Computed values

Task: estimate the r2SCAN+rVV10 result for the (001) face of monoclinic ClH2LuO2 (P2_1/m).
Answer: VBM depth below vacuum 7.6 eV

Q: What does r²SCAN give for orthorhombic Co5Ge3La (Pnma)?
A: The E_f is -0.2 eV atom⁻¹.

Q: What does r2SCAN+rVV10 give for the (100) face of orthorhombic Na2S (Pnma)?
A: The VBM depth below vacuum is 3.4 eV.

Q: What does Boltzmann equation in r2SCAN+U give for orthorhombic Cu2O3Sr (Cmmm)?
A: The relative contribution of phonon coherences to the lattice thermal conductivity at room temperature (BTE, r2SCAN+U) is 3.57 % and the mean relative phonon linewidth at room temperature (BTE, r2SCAN+U) is 2.31 %.

Task: estimate the r²SCAN result for cubic ordered GaSb0.125P0.875 (F-43m).
Answer: rigidity modulus 53 GPa and modulus of elasticity 131 GPa

Task: estimate the r2SCANh result for MgHgCd2S4 (I-42m).
Answer: computed energy band gap 2.2 eV

Q: What does r²SCAN give for tetragonal ordered Hf0.75Zr0.25O2 (I-42m)?
A: The r2SCAN phonon thermal conductivity in the a direction at room temperature from Boltzmann transport theory is 3.29 W m-1 K-1, the lattice thermal cond. κ_latt ∥ b (T = 300 K, r2SCAN, Boltzmann eq.) is 3.29 W m-1 K-1, the lattice thermal conductivity along [001] at room temperature obtained by solving the BTE with r2SCAN force constants is 2.89 W m-1 K-1, the κ-weighted median phonon MFP (r2SCAN, BTE, 300 K) is 1.3 nm, the average lattice thermal conductivity κL at room temperature without isotope scattering (Boltzmann transport equation, r2SCAN) is 3.16 W m-1 K-1 and the four-phonon scattering rate of heat-carrying phonons normalized to their total rate at room temperature (Boltzmann equation, r2SCAN functional) is 16.2 %.

Task: estimate the r²SCAN result for CHf2In MAX phase.
Answer: ρ(300 K) for 8 nm × 8 nm wire from r2SCAN 18.8 micro-ohm cm

Q: What does r2SCAN+U give for Mn2VO5 (C2/c) (remark: without LO-TO splitting)?
A: The highest-frequency Γ mode without LO–TO splitting is 882 1/cm.

Task: estimate the r²SCAN result for LaNiSi2 (Cmcm).
Answer: cell volume per atom 18 Å³ per atom

Task: estimate the r2SCAN's bands fitted to HSE06's (with spin-orbit coupling) result for CuIn3P2S2 (Fmm2) (temperature: 600, bands: hse06, carriers: electrons, doping: 19).
Answer: HSE06+SOC band gap of the bands used 0.98 eV

Q: What does HSEsol give for orthorhombic HgMg2Se3 (Cmc2_1)?
A: The net magnetization is 0.0 μ_B/atom.

Q: What does r2SCAN+rVV10 give for wurtzite-derived MoN4Zn3?
A: The rigidity modulus is 63 GPa and the modulus of elasticity is 168 GPa.

Task: estimate the r2SCAN+rVV10 result for monoclinic S3Ta2 (P2_1/m).
Answer: computed energy band gap 0.0 eV

Task: estimate the an independent-particle absorption spectrum (r2SCAN, shifted to HSE06's gap) result for tetragonal CuIn2PS2 (I-4m2).
Answer: computed offset of the absorption edge above Eg 0.02 eV, birefringence at 589 nm 0.000 and 589 nm refractive index 3.08

Q: What does Boltzmann equation in r2SCAN+rVV10 give for tetragonal CuInTe2 (I-42d)?
A: The max/min LTC anisotropy at room temperature (DFT-r2SCAN + BTE) is 1.02, the minimum over directions of the lattice thermal conductivity κl at room temperature from r2SCAN Boltzmann transport is 8.02 W m-1 K-1, the average frequency-normalised phonon broadening at room temperature from r2SCAN including dispersion interactions is 1.4 % and the lattice thermal conductivity (κxx + κyy + κzz)/3 at room temperature (r2SCAN, BTE) is 8.12 W m-1 K-1.
Experiment gives it a thermal conductivity of 4.9 W/(m K) (chalcopyrite, 300 K).

Q: What does r2SCAN+rVV10 with independent particles and HSE06's gap, at long wavelengths give for orthorhombic Al5As3Se3 (Pmm2) (gap: HSE06, wavelength: 589, thickness: 500)?
A: The long-wavelength refractive index (IPA) is 2.582 and the long-wavelength birefringence in the independent-particle approximation is 0.023.

Q: What does r²SCAN give for the (100) face of monoclinic Gd2O5Si (P2_1/c)?
A: The VBM depth below vacuum is 5.6 eV.

Task: estimate the HSE06 result for perovskite GeO3Zn (Pnma).
Answer: computed energy band gap 4.0 eV

Task: estimate the r²SCAN result for La3RhSe2 (Immm).
Answer: volumetric mass density 6.62 g/cm³, ΔE vs. competing phases 39 meV per atom, E_coh 5.45 eV atom⁻¹ and total density of states (TDOS) at EF 0.83 per eV per atom

Task: estimate the r²SCAN result for hexagonal InPt2Y (P6_3/mmc).
Answer: net magnetization 0.0 μ_B/atom

Q: What does r²SCAN give for rock-salt DySe?
A: The bulk modulus is 89 GPa.

Task: estimate the r²SCAN result for the (100) face of orthorhombic AlCoFe14 (Cmmm).
Answer: specific surface energy 2.4 J/m2

Task: estimate the GGA-PBEsol result for monoclinic O4SnZr (P2/c).
Answer: rigidity modulus 72 GPa and modulus of elasticity 189 GPa